[r2SCAN] AsCa2Te4Tl (P2_1/m): formation energy per atom = -1.00 eV/atom
[r2SCAN] OsCu2AlSi (I4mm): formation energy per atom = -0.28 eV/atom
[r2SCAN] Na2TaVO6 (R3): formation energy per atom = -2.63 eV/atom
[r2SCAN] BaPb2F6 (Immm): formation energy per atom = -3.10 eV/atom